DFT results

Task: estimate the rev-vdW-DF2 result for SiFCH3 adsorbed on Si/Ti-terminated Ti5Si3(0001) (remark: the program warned about an electronic state).
Answer: net Bader charge on the adsorbate -0.90 e, work function change on adsorption (one adsorbate per 1.44 nm²) -0.03 eV and highest harmonic wavenumber of the adsorbate 3031 cm-1

Q: What does r2SCAN+rVV10 give for (3-aminopropyl)triethoxysilane adsorbed on TiN(111), with a full layer of O in the places of the next N (undissociated, 0.68 molecules/nm²) (remark: an idealized termination; a bond of the surface opens)?
A: The net Bader charge on the adsorbate is 0.22 e and the work function change on adsorption is -1.72 eV.

Q: What does r2SCAN+rVV10 give for SiMe3Cl adsorbed on bare GaAs(110) (coverage 0.74 per nm², intact)?
A: The net Bader charge on the adsorbate is 0.02 e and the vacuum level shift on adsorption is -0.83 eV.

Task: estimate the r2SCAN+rVV10 result for WF6 adsorbed on chlorinated monoclinic HfO2(-111), with 2.3 terminal Cl and 6.9 bridging Cl per nm² (coverage 0.76 per nm², intact).
Answer: net Bader charge on the adsorbate -0.02 e and vacuum level shift on adsorption -0.08 eV

Q: What does r2SCAN+rVV10 give for HfCp(NMe2)3 adsorbed on bare bixbyite Y2O3(111) (undissociated, 0.52 molecules/nm²)?
A: The net Bader charge on the adsorbate is -0.18 e and the vacuum level shift on adsorption is -0.13 eV.

Q: What does rev-vdW-DF2 give for RuO<sub>4</sub> on Ru(0001) with 5.9 preadsorbed CO per nm² (supercell area of 1.02 nm²) (remark: a pose with a barely broken bond is lower; an adsorbed state may be short-lived; it may split as it lands)?
A: The net Bader charge on the adsorbate is -1.03 e, the work function change on adsorption is 0.20 eV and the highest harmonic wavenumber of the adsorbate is 913 cm-1.

Task: estimate the rev-vdW-DF2 result for CH<sub>3</sub>C(O)CC(CH)O* on Ir(211).
Answer: net Bader charge on the adsorbate -0.85 e, work function change on adsorption (one adsorbate per 1.09 nm²) -0.54 eV and highest harmonic wavenumber of the adsorbate 3057 cm-1

Task: estimate the r2SCAN+rVV10 result for TaF<sub>5</sub> on Si(100)-(2×1) with each dimer atom capped by a single H (undissociated, 0.85 molecules/nm²).
Answer: net Bader charge on the adsorbate -0.15 e and vacuum level shift on adsorption 0.37 eV

Q: What does rev-vdW-DF2 give for SiCl<sub>2</sub>CH<sub>3</sub> adspecies on the Si termination of NiSi<sub>2</sub>(111)?
A: The net Bader charge on the adsorbate is -0.09 e, the work function change on adsorption (one adsorbate per 1.15 nm²) is 0.03 eV and the highest harmonic wavenumber of the adsorbate is 3030 cm-1.

Q: What does r2SCAN+rVV10 give for HfBr<sub>4</sub> adsorbed on amorphous Si<sub>3</sub>N<sub>4</sub> with 4.3 NH<sub>2</sub> and 4.3 NH per nm² (undissociated, 0.86 molecules/nm²) (remark: one small patch, and a learned potential made the glass; the surface is metastable, as it has a lower form; at best metastable, as a reacted form is lower in r2SCAN+rVV10)?
A: The net Bader charge on the adsorbate is -0.15 e and the vacuum level shift on adsorption is 1.79 eV.

Q: What does rev-vdW-DF2 give for MoCl<sub>5</sub> adsorbed on the Mo(110) surface precovered with 23.2 × 10^14 B atoms/cm² (supercell area of 1.12 nm²)?
A: The net Bader charge on the adsorbate is -0.45 e, the work function change on adsorption is -0.06 eV and the highest harmonic wavenumber of the adsorbate is 424 cm-1.

Task: estimate the rev-vdW-DF2 result for CH<sub>3</sub>N(CH)NH* on Pt(111).
Answer: net Bader charge on the adsorbate 0.07 e, work function change on adsorption (one adsorbate per 1.29 nm²) -1.50 eV and highest harmonic wavenumber of the adsorbate 3370 cm-1

Q: What does rev-vdW-DF2 give for CH<sub>3</sub>NC on Ni-terminated δ-Ni<sub>2</sub>Si(100), axes b < a < c?
A: The net Bader charge on the adsorbate is -0.27 e, the work function change on adsorption (one adsorbate per 1.05 nm²) is -0.73 eV and the highest harmonic wavenumber of the adsorbate is 3037 cm-1.

Task: estimate the r2SCAN+rVV10 result for atomic H adsorbed on amorphous Si2N2O with 1.7 NH2, 3.4 OH and 3.4 NH per nm² (0.85 adsorbates per nm²) (remark: one small patch, and a learned potential made the glass; the surface is metastable, as it has a lower form).
Answer: net Bader charge on the adsorbate -0.06 e, vacuum level shift on adsorption 0.11 eV and magnitude of the adsorbate's Hirshfeld spin moment 0.75 μB

Task: estimate the rev-vdW-DF2 result for CH<sub>2</sub>NC* on W(110).
Answer: net Bader charge on the adsorbate -1.42 e, work function change on adsorption (one adsorbate per 1.14 nm²) -0.27 eV and highest harmonic wavenumber of the adsorbate 3048 cm-1

Task: estimate the r2SCAN+rVV10 result for RuCp2 adsorbed on a free sheet of graphene (undissociated, 0.77 molecules/nm²).
Answer: net Bader charge on the adsorbate -0.01 e and work function change on adsorption -0.07 eV

Q: What does r2SCAN+rVV10 give for P(NMe2)3 adsorbed on α-cristobalite SiO2(101) with 4.9 single silanols per nm² (coverage 0.61 per nm², intact)?
A: The net Bader charge on the adsorbate is 0.11 e and the vacuum level shift on adsorption is -0.28 eV.

Task: estimate the r2SCAN+rVV10 result for octafluorocyclobutane adsorbed on bare Ti(0001) (undissociated, 0.84 molecules/nm²) (remark: the slab's magnetism is unchecked; the slab's magnetism is probably much exaggerated; at best metastable, as a reacted form is lower in r2SCAN+rVV10; some Bader basins are ill defined).
Answer: net Bader charge on the adsorbate -0.12 e

Task: estimate the rev-vdW-DF2 result for CH<sub>3</sub>C(CH)OH* on Ni(111).
Answer: net Bader charge on the adsorbate -0.22 e, work function change on adsorption (one adsorbate per 0.85 nm²) -0.71 eV and highest harmonic wavenumber of the adsorbate 3179 cm-1

Q: What does r2SCAN+rVV10 give for HNMe2 adsorbed on fluorinated wurtzite ZnO(10-10), with 11.9 F per nm² (undissociated, 0.75 molecules/nm²) (remark: the surface is metastable, as it has a lower form; a bond of the surface opens)?
A: The net Bader charge on the adsorbate is 0.19 e and the vacuum level shift on adsorption is -1.34 eV.

Task: estimate the rev-vdW-DF2 result for adsorbed SiHCl<sub>2</sub> on tetragonal MoSi<sub>2</sub>(112) (Si termination, 19.4 Mo/nm² preadsorbed) (supercell area of 1.24 nm²) (remark: a pose with a barely broken bond is lower; an adsorbed state may be short-lived).
Answer: net Bader charge on the adsorbate -0.79 e, work function change on adsorption 0.13 eV and highest harmonic wavenumber of the adsorbate 1440 cm-1

Q: What does rev-vdW-DF2 give for MoO(OH)Br2 adsorbed on Si-terminated Mo3Si(110)?
A: The net Bader charge on the adsorbate is -2.15 e, the work function change on adsorption (one adsorbate per 1.35 nm²) is 0.17 eV and the highest harmonic wavenumber of the adsorbate is 3386 cm-1.

Task: estimate the rev-vdW-DF2 result for Ti(C2H4)Br3 adsorbed on Al-terminated Al3Ti(110).
Answer: net Bader charge on the adsorbate -2.21 e, work function change on adsorption (one adsorbate per 1.4 nm²) 0.16 eV and highest harmonic wavenumber of the adsorbate 2992 cm-1

Q: What does rev-vdW-DF2 give for a single C atom bound to the Al/Sc-terminated Al<sub>3</sub>Sc(111) slab already bearing 14.6 N adatoms per nm² (supercell area of 1.16 nm²) (remark: the surface itself rearranges; the layer rearranges into a higher form than its reference, and a lower one may exist; the layer has a lower arrangement that the search missed; may include a further rebuilding of the surface)?
A: The net Bader charge on the adsorbate is -2.60 e, the work function change on adsorption is -0.02 eV and the highest harmonic wavenumber of the adsorbate is 622 cm-1.

Task: estimate the r2SCAN+rVV10 result for N<sub>2</sub>O adsorbate on θ-TaN(0001) with 100% NH occupancy of the next N layer sites (undissociated, 1.12 molecules/nm²) (remark: an idealized termination; at best metastable, as a reacted form is lower in r2SCAN+rVV10).
Answer: net Bader charge on the adsorbate -0.02 e and work function change on adsorption 0.00 eV

Q: What does rev-vdW-DF2 give for Mo(HCl)(NH) on β-Mo<sub>2</sub>N(001) with both Mo and N atoms in the terminating layer (remark: some starts fell apart, so it may be short-lived)?
A: The net Bader charge on the adsorbate is -0.28 e, the work function change on adsorption (one adsorbate per 1.08 nm²) is -0.81 eV and the highest harmonic wavenumber of the adsorbate is 3378 cm-1.

Task: estimate the rev-vdW-DF2 result for atomic hydrogen adsorbed on RhAl(110) exposing both Al and Rh atoms.
Answer: net Bader charge on the adsorbate -0.34 e, work function change on adsorption (one adsorbate per 1.01 nm²) 0.01 eV and highest harmonic wavenumber of the adsorbate 1059 cm-1

Q: What does rev-vdW-DF2 give for CNH<sub>2</sub> adspecies on the Si termination of TaSi<sub>2</sub>(10-12) (remark: the surface itself rearranges)?
A: The net Bader charge on the adsorbate is -1.27 e, the work function change on adsorption (one adsorbate per 1.53 nm²) is -0.40 eV and the highest harmonic wavenumber of the adsorbate is 3409 cm-1.

Task: estimate the rev-vdW-DF2 result for atomic Cl adsorbed on Al-terminated θ-CuAl2(001) precovered with 13.7 O per nm² (supercell area of 1.46 nm²) (remark: the surface itself rearranges; the layer rearranges into a lower form than its reference; the layer has a lower arrangement that the search missed; may include a further rebuilding of the surface).
Answer: net Bader charge on the adsorbate -0.82 e, work function change on adsorption 0.10 eV and highest harmonic wavenumber of the adsorbate 263 cm-1

Q: What does rev-vdW-DF2 give for CCHCHC* on Rh(211)?
A: The net Bader charge on the adsorbate is -0.65 e, the work function change on adsorption (one adsorbate per 1.07 nm²) is -0.37 eV and the highest harmonic wavenumber of the adsorbate is 3040 cm-1.

Task: estimate the r2SCAN+rVV10 result for atomic I adsorbed on bare Cu(111) (coverage 1.14 per nm²).
Answer: net Bader charge on the adsorbate -0.30 e, work function change on adsorption -0.15 eV and magnitude of the adsorbate's Hirshfeld spin moment 0.00 μB

Q: What does r2SCAN+rVV10 give for HNMe2 adsorbed on fluorinated bixbyite In2O3(111), with 3.4 bridging F per nm² (undissociated, 0.56 molecules/nm²)?
A: The net Bader charge on the adsorbate is 0.14 e and the vacuum level shift on adsorption is -0.52 eV.